Computed values

crystal; symmetry; system; method; remark; result; measured
η2-AlCu; -; initial symmetry C2/m; r2SCAN; -; D(E) averaged from about 0.2 eV below to about 0.2 eV above E_F 0.192 states/eV per atom; -
Sn5Bi3; R3m; -; PBEsol; -; D(E) averaged from about 0.2 eV below to about 0.2 eV above E_F 0.505 states/eV per atom; -
Ti2ZrS3Se3; P3m1; under uniaxial strain of +3% in the [1-100] direction; LDA; doubtful; D(E) averaged from about 0.2 eV below to about 0.2 eV above E_F 0.229 states/eV per atom; -
KRbVF6; F-43m; -; PBE+U; -; "D(E) averaged from about 0.2 eV below to about 0.2 eV above E_F 0.844 states/eV per atom; spin polarization around the Fermi energy 100 %; maximum atom-resolved spin moment 1.111 μ_B"; -
NbTi3Si2Ge2; Pmmm; +1.5% [001]/[010] shear strain; PBEsol; -; "D(E) averaged from about 0.2 eV below to about 0.2 eV above E_F 0.612 states/eV per atom; E(ε) − E(0) 0.089 meV per atom; stress in shear 0.111 GPa"; -
MnFePtPd; P4mm; on the lattice of MnFePtNi; PBE; -; "D(E) averaged from about 0.2 eV below to about 0.2 eV above E_F 1.166 states/eV per atom; Fermi velocity averaged over the Fermi surface 2.532 10⁵ m/s; spin polarization around the Fermi energy -71.44 %; maximum atom-resolved spin moment 3.648 μ_B"; -
fluorite-type LaH2; Fm-3m; -; r2SCAN; -; "D(E) averaged from about 0.2 eV below to about 0.2 eV above E_F 0.301 states/eV per atom; Fermi velocity averaged over the Fermi surface 5.384 10⁵ m/s"; -
ordered Si0.5Ge0.5; P63/mmc; -; GFN1-xTB (tight binding); -; "D(E) averaged from about 0.2 eV below to about 0.2 eV above E_F 0.492 states/eV per atom; Fermi velocity averaged over the Fermi surface 6.308 10⁵ m/s; relative energy E_rel (reference: Cm structure) 381.8 meV per atom"; -
FeSbTe4; P2/m; +3.6% shear strain between [010] and [001]; rev-vdW-DF2; -; "D(E) averaged from about 0.2 eV below to about 0.2 eV above E_F 0.579 states/eV per atom; E(ε) − E(0) 4.003 meV per atom; stress in shear 1.326 GPa"; -
Mn3Ga; Pm-3n; under uniaxial strain of +1% in the [111] direction; revPBE; -; "D(E) averaged from about 0.2 eV below to about 0.2 eV above E_F 1.505 states/eV per atom; spin polarization around the Fermi energy 41.59 %; maximum atom-resolved spin moment 0.882 μ_B"; unstrained Mn3Ga (D0_22, I4/mmm): ordered moment 3.29 μB (for Mn, 2b site, total magnitude, tilted 21 deg from c-axis, neutron diffraction)
Ru6AgNi; P-6m2; in the Co6AgNi lattice; LDA (VWN); -; D(E) averaged from about 0.2 eV below to about 0.2 eV above E_F 1.193 states/eV per atom; -
HgZn2Sn; F-43m; at p = 4 GPa; PBEsol; doubtful; D(E) averaged from about 0.2 eV below to about 0.2 eV above E_F 0.355 states/eV per atom; -
MoReS2Se2; P3m1; -; r2SCAN+rVV10; -; D(E) averaged from about 0.2 eV below to about 0.2 eV above E_F 0.505 states/eV per atom; -
TaWMoC3; R3; -; PBEsol; -; "D(E) averaged from about 0.2 eV below to about 0.2 eV above E_F 0.439 states/eV per atom; Drude ħω_p (rms average over x, y and z) 4.618 eV; in-plane Drude plasma frequency 4.726 eV; ω_p ∥ c 4.394 eV; orientationally averaged ρλ figure of merit 10.86 10⁻¹⁶ Ω m²; ρλ figure of merit for basal-plane transport 10.61 10⁻¹⁶ Ω m²"; -
PdCd2; I4/mcm; -; WC; doubtful; D(E) averaged from about 0.2 eV below to about 0.2 eV above E_F 0.243 states/eV per atom; -
GdAg3Si2; P6/mmm; -; LDA; doubtful; "D(E) averaged from about 0.2 eV below to about 0.2 eV above E_F 0.756 states/eV per atom; spin polarization around the Fermi energy -47.44 %"; -
rock-salt NbC; -; under biaxial strain of -2.4% in the (001) plane, other dimensions fixed; LDA; -; "D(E) averaged from about 0.2 eV below to about 0.2 eV above E_F 0.338 states/eV per atom; Fermi velocity averaged over the Fermi surface 8.534 10⁵ m/s; E(ε) − E(0) 37.30 meV per atom; average in-plane stress (tensile positive) -24.28 GPa"; -
Ta2Nb3C2N3; Amm2; +2% biaxial strain in the (001) plane, other dimensions held; LAK; -; D(E) averaged from about 0.2 eV below to about 0.2 eV above E_F 0.511 states/eV per atom; -
Hf2Zr2VN5; R-3m; -; rSCAN; -; D(E) averaged from about 0.2 eV below to about 0.2 eV above E_F 0.396 states/eV per atom; -
Sn2SiGe3; Imm2; under biaxial strain of -1% in the (001) plane; LDA; -; "D(E) averaged from about 0.2 eV below to about 0.2 eV above E_F 0.029 states/eV per atom; E(ε) − E(0) 1.838 meV per atom; average in-plane stress (tensile positive) -1.196 GPa"; -
Ge; P63/mmc; -; r2SCAN; -; D(E) averaged from about 0.2 eV below to about 0.2 eV above E_F 0.425 states/eV per atom; -
rock-salt YS; -; -; LAK; -; "D(E) averaged from about 0.2 eV below to about 0.2 eV above E_F 0.453 states/eV per atom; Fermi velocity averaged over the Fermi surface 8.836 10⁵ m/s"; -
NbBiCl; P3m1; -; PBE+D3(BJ); -; "D(E) averaged from about 0.2 eV below to about 0.2 eV above E_F 0.567 states/eV per atom; Fermi velocity averaged over the Fermi surface 4.246 10⁵ m/s"; -
HfTa2MoC4; R3m; -; PBEsol; -; D(E) averaged from about 0.2 eV below to about 0.2 eV above E_F 0.317 states/eV per atom; -
L21 MnNi2In; -; in the MnCu2In lattice; PBE; -; "D(E) averaged from about 0.2 eV below to about 0.2 eV above E_F 0.740 states/eV per atom; Fermi velocity averaged over the Fermi surface 4.516 10⁵ m/s; spin polarization around the Fermi energy -36.27 %; VRH shear modulus G 24.94 GPa; polycrystalline Young's modulus (Hill) 68.65 GPa; C11 100.2 GPa"; -
AgPbAs; P42/mmc; at p = 1.5 GPa; AM05; -; D(E) averaged from about 0.2 eV below to about 0.2 eV above E_F 0.261 states/eV per atom; -
TiNbO4; P-4m2; on the lattice of AlNbO4; PBEsol; -; "D(E) averaged from about 0.2 eV below to about 0.2 eV above E_F 0.676 states/eV per atom; spin polarization around the Fermi energy 86.80 %; maximum atom-resolved spin moment 0.463 μ_B"; -
CoNiGeSi; Pm; -; r2SCAN; -; D(E) averaged from about 0.2 eV below to about 0.2 eV above E_F 0.304 states/eV per atom; -
TaN; P-6m2; in the MoN lattice; r2SCAN; -; D(E) averaged from about 0.2 eV below to about 0.2 eV above E_F 0.026 states/eV per atom; -
ZnPd5Br2; -; nanosheet; PBEsol; -; D(E) averaged from about 0.2 eV below to about 0.2 eV above E_F 0.817 states/eV per atom; -
HfTi2C2N; P-3m1; -; PW91; -; D(E) averaged from about 0.2 eV below to about 0.2 eV above E_F 0.242 states/eV per atom; -
Ti3V2N5; R-3m; under uniaxial strain of +2% in the [0001] direction; PBEsol; doubtful; "D(E) averaged from about 0.2 eV below to about 0.2 eV above E_F 0.503 states/eV per atom; E(ε) − E(0) 4.511 meV per atom"; -